Simulation summary

1. LaYRu (P21/c): DFT-r2SCAN NN La–Ru separation 2.64 angstrom, NN Y–Ru separation 2.78 angstrom
2. Sr2PdIn3 intermetallic (P63/mmc): DFT-r2SCAN bandwidth of hyperbolic dispersion 0.00 eV, average imaginary part of the interband relative permittivity (800–2500 nm) 35
3. La3Ir2Ga9 intermetallic (Immm): DFT-r2SCAN electronic DOS at the Fermi energy 0.42 per eV per atom
4. Ca2BN (C2/m): r2SCAN+rVV10 σ_abs/V for a small spherical nanoparticle in water at λ = 400–700 nm 41 μm²/μm³, σ_abs/V for a small spherical nanoparticle in water at λ = 700–1350 nm 13 μm²/μm³
5. CaAuGa6 intermetallic (P4/mmm): DFT-r2SCAN Fermi-level DOS including spin-orbit effects 0.26 per eV per atom
6. lanthanum manganese germanide (LaMnGe2) (Cmcm): DFT-r2SCAN closest Ge–Ge contact distance 2.50 angstrom, NN Mn–Ge separation 2.54 angstrom, NN La–Ge separation 3.25 angstrom
7. silver fluoride (Ag3F5) (C2/m): DFT-r2SCAN electronic DOS at the Fermi energy 0.27 per eV per atom
8. ScZr4Ti intermetallic (P-1): DFT-r2SCAN closest Zr–Zr contact distance 2.93 angstrom, NN Zr–Ti separation 2.98 angstrom, NN Sc–Zr separation 3.04 angstrom
9. NaLa(SeO3)2 (P21/c): DFT-r2SCAN number of electrons in occupied 5d states per La atom 1.1, VBM-referenced center of mass of the occupied La 5d partial DOS -3.23 eV, number of electrons in occupied 4f states per La atom 0.2, VBM-referenced center of mass of the occupied La 4f partial DOS -2.12 eV, number of electrons in occupied 4p states per Se atom 2.2, VBM-referenced center of mass of the occupied Se 4p partial DOS -4.79 eV
10. strontium bismuth oxide (SrBiO3) (C2/m): DFT-r2SCAN pressure derivative of the band gap 7.2 meV/GPa, calculated derivative of the band gap with respect to ln V -0.86 eV, calculated hydrostatic deformation potential of the lowest direct gap (dE/d ln V) -1.85 eV, bulk modulus 120 GPa
11. Ba2Au4Zn3Al (P-4m2): DFT-r2SCAN electronic DOS at the Fermi energy 0.44 per eV per atom
12. strontium magnesium palladium silicide (SrMgPd2Si2) (P-3m1): DFT-r2SCAN absorptive part of the interband relative permittivity at 0.5 eV 17, absorptive part of the interband relative permittivity at 0.75 eV 36, absorptive part of the interband relative permittivity at 1 eV 17, absorptive part of the interband relative permittivity at 1.25 eV 13, absorptive part of the interband relative permittivity at 1.5 eV 11, absorptive part of the interband relative permittivity at 2 eV 9.9
13. potassium lanthanum actinium sulfide (K3LaAc2S6) (C2/m): r2SCAN+rVV10 avg. Bader charge (K) 0.81 e, avg. Bader charge (La) 1.93 e, avg. Bader charge (Ac) 2.06 e, avg. Bader charge (S) -1.41 e
14. C10H22O4 (P21/c): r2SCAN+rVV10 shear modulus of elasticity 8.4 GPa, tensile modulus 21.6 GPa, Poisson's ratio 0.29, calculated density 1.29 g/cm^3, bulk modulus 16.1 GPa, universal anisotropy 2.1
15. RhSbO4 (P21/c): r2SCAN shifted to the HSE06 gap calculated onset–gap separation (E_onset − E_gap) 0.14 eV, optical absorption edge at 10 μm⁻¹ (direct transitions only) 3.53 eV, direct contribution to the absorption coefficient at 589 nm 0.00 per μm, ideal PCE at 0.5 μm absorber thickness (direct transitions only) 10.6 %
16. RbOsO3 (P63/mmc), 189Os Mössbauer spectrum: DFT-r2SCAN Os Mössbauer isomer shift with respect to the ¹⁸⁹Ir source -0.33 mm/s
17. magnesium chromium tantalum nitride (Mg3CrTa3N8) (R-3m): DFT-r2SCAN mean atomic volume 11 Å³/atom
18. VPd2Au5 (Pbam): DFT-r2SCAN number of electrons in occupied 3d states per V atom 3.7, band center ε_3d − EF of occupied V states -1.71 eV, number of electrons in occupied 4d states per Pd atom 9.4, band center ε_4d − EF of occupied Pd states -2.54 eV, number of electrons in occupied 5d states per Au atom 9.7, band center ε_5d − EF of occupied Au states -4.43 eV
19. Ba6Si2I3Br (C2/m): r2SCAN+rVV10 Drude plasma energy ħΩ_p 0.42 eV, RMS Fermi velocity 1.47 ×10⁵ m/s, product of electrical resistivity ρ and carrier mean free path λ 471 ×10⁻¹⁶ Ω m², plasma frequency along the direction where it is lowest 0.08 eV, ωp,max 0.58 eV, resistivity scaling figure of merit ρλ for the best axis 247 ×10⁻¹⁶ Ω m²
20. strontium carbide (SrC8) (Fddd): DFT-r2SCAN main component Vzz of the EFG tensor at Sr -11.3 ×10²¹ V/m², strontium electric field gradient (EFG) asymmetry parameter 0.07, absolute value of the nuclear quadrupole coupling constant of strontium 83.4 MHz, maximum strontium nuclear quadrupole resonance (NQR) frequency 13.9 MHz
21. MgZrAu6 intermetallic (C2/m): DFT-r2SCAN main component Vzz of the EFG tensor at Mg 0.44 ×10²¹ V/m², magnesium electric field gradient (EFG) asymmetry parameter 0.12, absolute value of the nuclear quadrupole coupling constant of magnesium 2.11 MHz, maximum magnesium nuclear quadrupole resonance (NQR) frequency 0.630 MHz, main component Vzz of the EFG tensor at Zr 2.54 ×10²¹ V/m², zirconium electric field gradient (EFG) asymmetry parameter 0.97
22. sodium niobium fluoride (NaNbF5) (C2/c): DFT-r2SCAN opposite-spin valence band edge below the VBM 4.87 eV, E_CBM(opposite spin) − E_CBM 0.48 eV
23. nickel trifluoride (R-3): r2SCAN+U number of electrons in occupied 3d states per Ni atom 7.9, VBM-referenced center of mass of the occupied Ni 3d partial DOS -2.87 eV, number of electrons in occupied 2p states per F atom 5.6, VBM-referenced center of mass of the occupied F 2p partial DOS -2.67 eV
24. titanium iridium oxide (TiIrO4) (Cmmm): DFT-r2SCAN NN Ir–O separation 1.97 angstrom, NN Ti–O separation 1.97 angstrom